First-principles data

compound	symmetry	system	theory	remark	result
Ir(111) with a quarter monolayer of O adsorbed at fcc hollows in a (2×2) pattern	-	surface O atom (bonded to Ir, and to C and Ga of the adsorbate; 1.0 Å above the adsorbate-free surface's top heavy atom) beside reacted GaEt3 (split into C2H5Ga (on Ir and O), C2H5 (on O) and C2H5 (on Ir)), adsorbed at a surface density of 0.98 × 10¹⁴ per cm²	r²SCAN on r²SCAN+rVV10 geometries	other products may be lower	Bader charge on O in the ground state -1.11 e; Bader charge on O in the core-hole state, including the charge of the hole -0.72 e
GaN	-	pair made of a Li-on-Ga substitution and a Sn-on-Ga substitution, charge 0, C1 symmetry, local vibrational mode: the 2nd highest of 5, mainly a stretch of N-Li, in a phonon gap	r2SCAN	its lab check passed, but had no case like this	change in harmonic vibrational wavenumber on substituting ⁶Li for ⁷Li in the defect 6.6 cm⁻¹; harmonic ¹⁴N → ¹⁵N isotope shift for an N atom 2.19 Å from the defect Li atom -6.5 cm⁻¹
gas-phase reaction LaCp3 + HF → LaCp2F + CpH	-	-	transition-state theory on r²SCAN-D4//PBE0-D3(BJ)	not checked against measurements; the saddle lies below the separated products; the reactants first form a complex; the barrier from the reactants' complex may be much higher; at the collision or kT/h limit	log10 of the rate per molecule in s⁻¹ at a co-reactant partial pressure of 100 Pa and 200 °C 6.9
wurtzite Al0.75Sc0.25N with oxygen substituted on 6.25% of anion sites and a compensating cation-vacancy concentration of 2.08% of cation sites	-	(0001) film, equibiaxial strain 0%, one SQS realization, cell contents Al35Sc12N45O3	LDA	not checked against measurements	vL along c at constant D 9.09 km s⁻¹
gaseous CuCp(C2H4)⁺	-	doublet, cation of: (cyclopentadienyl)(ethylene)copper	ωB97X-D3(BJ)	-	shortest central atom–ligand distance d(Cu–C) 2.103 Å; maximum centre-to-ligand Cu–C distance 2.265 Å; C2H4-Cu-Cp angle 179 degrees
Pt(111) with 3.7 F per nm² on its terrace	-	etch step *PtF3 + *F → PtF4(g) (the Pt is an adatom, and takes F from the terrace), 1.07 nm² cell	RPBE//r²SCAN+rVV10	not checked against measurements	E_rxn to the adsorbed product state -0.01 eV; reaction energy, final state the adsorbed product in its most stable form found -0.20 eV
V_O + Cl near the interface of a-HfO2 on a-In3GaZn2O8	-	0.1 Å deep in a-HfO2, measured from interface 1	HISS	one site in one model; a lower structure may be missing; not checked against measurements	binding energy Eb referenced to an isolated Cl atom, positive for a bound state, for the Fermi level at the valence band maximum of amorphous In3GaZn2O8 -0.83 eV; Cl binding energy with EF at midgap of a-In3GaZn2O8 (free-atom reference, positive = bound) 0.77 eV; Cl binding energy with EF at the conduction band edge of a-In3GaZn2O8 (free-atom reference, positive = bound) 2.36 eV
bare Pt(111) versus amorphous SiO2 with 4.1 OH per nm²	-	initial uptake of HfCl4 after the inhibitor aniline (100 Pa; a full layer wherever it stays), precursor at 10 Pa	transition-state theory on rev-vdW-DF2//r²SCAN+rVV10 (no better than guessing on published processes)	this method missed its lab check on sticking probabilities; first steps on ideal surfaces, not a film's selectivity; one patch of a glass that a learned potential made; the limits are for a further step that takes 1 s or no time; the slab has a lower form; this approach missed its lab check on selectivity	lower bound on the uptake rate on Pt(111) relative to that on SiO2 at 350 °C, as log10 -4.3; upper bound on log10 of the uptake-rate ratio, Pt(111) to SiO2, at 350 °C 1.0
decomposition Pt(CH2CHCH2)2* → Pt(CH2CHCH2)(CH2CHCH)* + H* over Si-terminated PtSi(011), indexed with b < a < c	-	-	optB88-vdW//rev-vdW-DF2	this method puts whole depositions too far uphill	ΔEr (each adsorbed species calculated separately) -0.22 eV
NH on CsCl-type RuSi(110) terminated by both Ru and Si	-	-	rev-vdW-DF2	-	shortest N–Si bond length between adsorbate and surface 1.74 Å; shortest N–Ru bond length between adsorbate and surface 2.12 Å; intra-adsorbate N–H bond length 1.02 Å
isolated neutral Sr–Hf atom pair	-	lowest state found, E(AB) − E(A) − E(B)	scalar-relativistic MP2	not checked against measurements; lacks spin-orbit coupling, which matters here	pair interaction energy at an interatomic distance of 1.1 Å 142.5 eV; pair interaction energy at an interatomic distance of 1.2 Å 93.96 eV; pair interaction energy at an interatomic distance of 1.3 Å 62.64 eV; pair interaction energy at an interatomic distance of 1.4 Å 41.97 eV; pair interaction energy at an interatomic distance of 1.5 Å 28.32 eV; pair interaction energy at an interatomic distance of 1.6 Å 19.25 eV
gas-phase reaction Ge(CF3)Cl3 → Ge(CF3)Cl2 + Cl	-	-	a collision-limit estimate on PBE0-D3(BJ)	not checked against measurements	log10 of the upper limit to the high-pressure-limit rate constant (s⁻¹) at 200 °C -23.6; log10 of the upper limit to the high-pressure-limit rate constant (s⁻¹) at 300 °C -16.4; log10 of the upper limit to the high-pressure-limit rate constant (s⁻¹) at 400 °C -11.3
Cu	Fm-3m	free-standing [111] nanowire (d = 0.48 nm), 10-atom repeat unit	PBEsol on rescaled r²SCAN geometries	partly reconstructed from the ideal cut	g(EF), electronic density of states per atom at the Fermi level 0.255 states/(eV atom)
ordered PbZr0.5Ti0.5O3	R3m	Al at an interstitial site, dopant-favourable growth limit, μ_Al − μ_Al(elemental) = -4.53 eV	r²SCAN with HSE06 band edges	a lower state may be missing; not checked against measurements	energy of formation for net charge +3 with the electron chemical potential at the VBM -3.82 eV; defect formation energy at mid-gap 2.00 eV
ZrO2(-111) (monoclinic, clean surface)	-	ordered monolayer of the sulfonic acid C12H26O3S (R-SO3H → RSO3* + H*, R = dodecyl, H* on a surface anion), 2.25 × 10¹⁴ molecules/cm², 1 per cell	r²SCAN+rVV10 on rev-vdW-DF2 geometries	not checked against measurements	reaction energy per molecule relative to the uncoated surface and gas-phase molecules (negative = favorable) -4.19 eV
hydrogenated amorphous silicon carbonitride (SiCN:H) with 39% H (modelled as Si36N22C28H54)	-	reaction Si-N + CH3OH → Si-OCH3 + H-N of one molecule with one Si-N bond, at one 1.77 Å bond picked as typical, with the attacked Si bonded to 1 N and 3 C, and the leaving N to 3 Si at angles of 113° and 119° to the bond, with the molecule beside it, before it reacts	r²SCAN+rVV10	the glass is a bond-switching model	net Bader charge of the silicon atom under attack 2.86 e; Bader charge of the leaving nitrogen -2.31 e; Bader charge of the molecule-derived O -1.21 e; q_Bader(transferred H) 0.62 e
mono-H-terminated Si(100)-(2×1) (one H bonded to each dimer atom)	-	etch step (*O)2(*SiH)SiH + H(g) → (*O)(*SiH)SiH2 + *O• (H• breaking the Si-O back bond, from the Si side; O inserted in two of its back bonds), 1.18 nm^2 surface supercell	rev-vdW-DF2//r²SCAN+rVV10	not checked against measurements; other bonds change too	reaction energy with the separated reactants as the zero of energy -1.81 eV
OH-terminated amorphous SiO2 (4.1 OH nm⁻²)	-	reaction O-[C6H15Si]* + MoCl5 → O-MoCl4* + [C6H15Si]Cl at a full inhibitor layer of (tert-butyl)(dimethylamino)dimethylsilane (bound by SiMe2(tBu)(NMe2) + H* → SiC6H15* + C2H7N; 2.1 per nm²), less one molecule per cell,, surface cell area 1.45 nm², p = 10 Pa	transition-state theory on HSE06-D3(BJ)//r²SCAN+rVV10	not checked against measurements; one patch of a glass that a learned potential made; the slab has a lower form; with estimated vibrations	log10 of the net turnover frequency in s⁻¹ at 250 °C, neglecting competing reactions -11.5; log10 of the net turnover frequency in s⁻¹ at 400 °C, neglecting competing reactions -9.1; log10 of the net turnover frequency in s⁻¹ at 550 °C, neglecting competing reactions -7.6
conversion of the ring species cyclo[C(CH2CH3)CH2CH2CH2CH2CH]* to cyclo[C(CH2CH3)CH2CH2CH2CHCH]* with release of H* onto Mo(111)	-	-	rev-vdW-DF2	this method missed its lab check	activation energy (Ea) relative to the adsorbed reactant state 0.16 eV; apparent activation barrier, referenced to the gas-phase reactant -1.31 eV
OH/H-terminated Ge(100)-(2×1) (one of each per dimer, all OH on the same side of the dimer row)	-	band of the Ge-O stretch of OH bonded to Ge (2 modes per cell) at the reacting site before the step O-H* + Hf(NMe2)4 → O-Hf(NMe2)3* + HNMe2, supercell cross-section 1.3 nm²	r²SCAN+rVV10	not checked against measurements; this method's intensities are noisy on Si and Ge, and weak ones by twofold or more	surface-normal component of the infrared intensity per cell 50 km/mol
Hf(NH3)I3 on Hf/N-terminated HfN(100)	-	-	r²SCAN+rVV10//rev-vdW-DF2	the same calculation in rev-vdW-DF2 missed its lab check; the program warned about an electronic state	formation energy relative to Hf(s), HI(g), NH3(g) and H2(g) -8.67 eV
surface dissociation step CH2OH* + * → CHOH* + H* on Al/Sc-terminated Al3Sc(111)	-	-	rev-vdW-DF2	not checked against measurements	ΔEr (each adsorbed species calculated separately) -0.12 eV
CaF2-type NiSi2	-	F at an interstitial site, in the lowest-energy configuration along its migration path	RPBE	not checked against measurements	triply degenerate eigenvalue of the elastic dipole tensor (> 0 for dilatation of the crystal) 5.1 eV
gas-phase dissociative ionization e⁻ + Ir(C5Me5)(CO)2 → Ir(C5Me5)(CO)⁺ + CO + 2 e⁻	-	-	ωB97M-V//ωB97X-D3(BJ)	not checked against measurements	thermochemical threshold at 0 K 8.88 eV